Calculated properties

revPBE gives CsSnClI2 in Pmmm (-1.5% strain along [010], no Poisson relaxation) an electron effective mass of 0.80 m_e.